DFT results

| formula | symmetry | system | functional | remark | result |
|---|---|---|---|---|---|
| H2PO4⁻-induced splitting of the Si–N bond of the water-solvated silicon nitride cluster SiF3-NHSiH3 | - | 1 M etchant, 3 more waters treated explicitly, associative channel | r2SCAN-D4/SMD//B3LYP-D4 | this method missed its lab check | G(INT3, adduct) − G(separated reactants) at 25 °C -49.4 kJ/mol; TS4 Gibbs energy ΔG referenced to the separate reactants at 25 °C (Si–N bond rupture) -14.6 kJ/mol; Gibbs free energy of the product complex relative to the separated reactants at 25 °C -56.1 kJ/mol |
| cubic InP | F-43m, no. 216 | (Va_P + Va_In) complex, lowest-energy configuration for each charge state | HSE06 | - | lowest eigenvalue of the elastic dipole tensor in charge state 0 (positive for lattice expansion) -2.6 eV; intermediate eigenvalue of the elastic dipole tensor in charge state 0 (positive for lattice expansion) 0.4 eV; P1 in the 0 charge state (elastic dipole principal values ordered P1 ≥ P2 ≥ P3, positive for dilatation of the crystal) 0.4 eV |